Computed values

ordered InTe₀.₅S₀.₅ (Pmn2₁), (100) surface plane, film 6.4 angstroms in thickness; DFT-PBE; computed bandgap energy 0.5 eV